spinel MgGa₂O₄, -3% biaxial strain parallel to (001) by GGA-PBEsol (remark: doubtful) → hole mass (harmonic mean over directions) 1.387 m_e